Simulation summary

At the PBEsol+D3 level, LaHgTe2 (space group #166) shows a density of states within about 0.2 eV of the Fermi level of 0.665 states/eV per atom and a mean Fermi velocity of 3.325 10⁵ m/s.
At the LAK level, purple plague (AuAl2) (space group Fm-3m) (+1% uniaxial strain along [111], other dimensions held) shows a density of states within about 0.2 eV of the Fermi level of 0.295 states/eV per atom, a mean Fermi velocity of 11.27 10⁵ m/s, an energy relative to the unstrained cell of 1.060 meV/atom and a uniaxial stress, positive in tension of 1.864 GPa.
According to PBE, rocksalt zirconium carbide (pressure: 20 GPa) has a density of states within about 0.2 eV of the Fermi level of 0.145 states/eV per atom.
At the SCAN level, NiAs-type scandium monotelluride (+3% biaxial (0001) strain at constant perpendicular cell length) shows a density of states within about 0.2 eV of the Fermi level of 0.716 states/eV per atom.
At the PBE level, Sn2Zn3Ag3 (space group #25) (shear strain of +1.12% between the [010] and [001] directions) (remark: doubtful) shows a density of states within about 0.2 eV of the Fermi level of 0.334 states/eV per atom.
At the vdW-DF-cx level, ZnCd3O4 (space group #25) (remark: doubtful) shows a density of states within about 0.2 eV of the Fermi level of 0.024 states/eV per atom.
At the r2SCAN level, SrCu2As2 (space group P-3m1) (+2.4% biaxial strain in the (0001) plane) shows a density of states within about 0.2 eV of the Fermi level of 0.718 states/eV per atom, an energy relative to the unstrained cell of 5.054 meV/atom and a mean in-plane stress, positive in tension of 1.368 GPa.
At the PBEsol level, W3Mo (space group #225) ((001) biaxial strain, ε = +1%) (remark: doubtful: the k-mesh, or the interpolation on it, may be too coarse) shows a density of states within about 0.2 eV of the Fermi level of 0.516 states/eV per atom and a mean Fermi velocity of 5.354 10⁵ m/s.
At the PBE level, Nb2TaHfSi4 (space group #47) (pressure: 20 GPa) shows a density of states within about 0.2 eV of the Fermi level of 0.433 states/eV per atom.
At the SCAN level, MoW2 (space group #164) ((0001) biaxial strain, ε = +1.5%) shows a density of states within about 0.2 eV of the Fermi level of 0.450 states/eV per atom and a mean Fermi velocity of 8.309 10⁵ m/s.
According to PBEsol, an ultrathin sheet of ReSSe has a density of states within about 0.2 eV of the Fermi level of 0.540 states/eV per atom and a mean in-plane Young's modulus of the sheet of 131.8 N/m.
At the optB88-vdW level, NiCo2Si6 (space group #164) (shear strain of +5.4% between the [1-100] and [11-20] directions) shows a density of states within about 0.2 eV of the Fermi level of 0.256 states/eV per atom, an energy relative to the unstrained cell of 8.485 meV/atom and a shear stress of 3.906 GPa.